Task: estimate the HSE06 result for niobium ruthenium germanide (NbRu2Ge) (space group #225).
Answer: cell volume per atom 14.4 Å3/atom

Q: What does HSE06 give for Ga3BP4 (space group #160)?
A: The calculated minimum direct band gap is 1.492 eV.